With DFT (r2SCAN), we obtain for amorphous Si51C28N15H6 at 2.191 g/cm³ (remark: a learned potential made the glass) a DC dielectric constant of 10.7.

With r2SCAN+rVV10, we obtain for silicon magnesium yttrium oxynitride glass (Mg/(Si+Mg+Y) = 0.33, Y/(Si+Mg+Y) = 0.09, N/(N+O) = 0.4) (remark: a learned potential made the glass) a mass density (ρ) of 3.167 g/cm³, an elastic modulus (E) of 144 GPa, a mean number of nearest neighbours around a cation of 4.45, a bond length averaged over all bonds of 1.902 Å and an E_form of -2.29 eV atom⁻¹.

With r2SCAN+rVV10, we obtain for amorphous Ge64Zr21Ta9Bi6 oxide (remark: a learned potential made the glass) a mass density (ρ) of 4.728 g/cm³, an elastic modulus (E) of 63.6 GPa, a mean number of nearest neighbours around a cation of 4.69, a bond length averaged over all bonds of 1.908 Å and an E_form of -2.23 eV atom⁻¹.

With r2SCAN+rVV10, we obtain for As0.38Te0.46Se0.16 glass (remark: a learned potential made the glass) a mass density (ρ) of 5.179 g/cm³, an elastic modulus (E) of 17.8 GPa, an average coordination number Z of 2.41, a bond length averaged over all bonds of 2.600 Å and an E_form of 0.0786 eV atom⁻¹.

With DFT (r2SCAN), we obtain for Ge0.1As0.18Sb0.31S0.41 glass (remark: a learned potential made the glass) a DC dielectric constant of 16.8.

Calculations on amorphous Hf63Zr30Mg7 oxide with r2SCAN+rVV10 (remark: a learned potential made the glass) yield a mass density (ρ) of 7.860 g/cm³, an elastic modulus (E) of 140 GPa, a mean number of nearest neighbours around a cation of 6.24, a bond length averaged over all bonds of 2.104 Å and an E_form of -3.66 eV atom⁻¹.

With DFT (r2SCAN), we obtain for amorphous Si36Se50S14 (remark: a learned potential made the glass) a DC dielectric constant of 5.88.

Calculations on amorphous Si62B27Li11 oxide with r2SCAN with HSE06's shift (remark: a learned potential made the glass) yield a computed Tauc gap energy ET of 7.83 eV and a refractive index at 633 nm of 1.492.

With r2SCAN+rVV10, we obtain for C-B-H glass (28 at.% B and 7 at.% H, balance C, mass density 3.063 g cm⁻³) (remark: a learned potential made the glass) an elastic modulus (E) of 635 GPa, an average coordination number Z of 4.24, a bond length averaged over all bonds of 1.577 Å, an E_form of 0.506 eV atom⁻¹ and a pressure (p) of 30 GPa.

With DFT (r2SCAN), we obtain for Nb0.44Ge0.39Ti0.17O2.22 glass (remark: a learned potential made the glass) a DC dielectric constant of 13.5.

Calculations on amorphous Ga54Sn46 oxide with DFT (r2SCAN) (remark: a learned potential made the glass) yield a DC dielectric constant of 13.9.

Calculations on Sb0.09P0.06Te0.8S0.05 glass with r2SCAN with HSE06's shift (remark: a learned potential made the glass; this method failed a lab check: Tauc gap, between like materials) yield a computed Tauc gap energy ET of 0.529 eV.

With r2SCAN with HSE06's shift, we obtain for Si0.72Zr0.23P0.05O2.025 glass (remark: a learned potential made the glass) a computed Tauc gap energy ET of 6.07 eV and a refractive index at 633 nm of 1.589.

With r2SCAN with HSE06's shift, we obtain for In0.87Hf0.13O1.57 glass (remark: a learned potential made the glass) a refractive index at 633 nm of 2.115.

With a learned potential, we obtain for amorphous Ge31Si20Se32.8Te16.2 a mass density (ρ) of 4.201 g/cm³, an atomic number density of 33.88 atoms/nm³ and a MCN of 3.03.

Calculations on Ti0.59Ta0.36Hf0.05O2.18 glass with DFT (r2SCAN) (remark: a learned potential made the glass) yield a DC dielectric constant of 25.8.